Simulation summary

[r²SCAN] PtPdSi (space group P4/nmm): mean atomic volume = 14.5 Å³/atom